Calculated properties

With RPBE//r2SCAN+rVV10, we obtain for the removal of one surface atom as SiCl4(g) on H-terminated Si(111) (one H per top Si atom) with 5.2 HCl per nm² adsorbed (surface unit cell of 1.15 nm²) (remark: not checked against measurements; a rebuilt layer, which a real surface needn't reach; an upper bound) a removal energy at the easiest site found, with any ligands taken from the surface of 0.63 eV.
With r2SCAN+rVV10, we obtain for the removal of one surface atom as SiBr(g) on initially bare Si0.5Ge0.5(100), with buckled dimers (p(2×2)), after adsorbing 1.6 Br per nm² (surface unit cell of 1.23 nm²) (remark: not checked against measurements; an upper bound; one random arrangement of the alloy) a removal energy at the easiest site found, with any ligands taken from the surface of 5.07 eV.
Calculations on the removal of one surface atom as TiH(g) on initially bare TiN(100), after adsorbing 22.4 H per nm² (0.71 nm² cell) with RPBE//r2SCAN+rVV10 (remark: not checked against measurements; a rebuilt layer, which a real surface needn't reach; an upper bound) yield a removal energy at the easiest site found, with any ligands taken from the surface of 6.52 eV.
With r2SCAN+rVV10, we obtain for the removal of one surface atom as H2O(g) on hydroxylated m-HfO2(-111) (2.3 nm⁻² terminal OH, 2.3 nm⁻² bridging OH) with 0.8 nm⁻² adsorbed HF (surface unit cell of 1.31 nm²) (remark: not checked against measurements; an upper bound) a removal energy at the easiest site found, with any ligands taken from the surface of 1.49 eV.